Simulation summary

According to r2SCAN+rVV10, α-BaCu₂S₂(001)/tetragonal AlInAs₂(100) [zincblende (110)] has an ideal work of separation of 1.34 J/m², a shortest interatomic distance across the interface of 2.23 Å and an interface dipole barrier of 0.419 eV.

According to r2SCAN+rVV10 with HSE06 band edges, R-3m Tl2O(0001) on I4122 CdAs2(100) has a ΔEv (Tl₂O relative to CdAs₂) of -0.903 eV and a ΔEc (Tl₂O relative to CdAs₂) of -0.849 eV.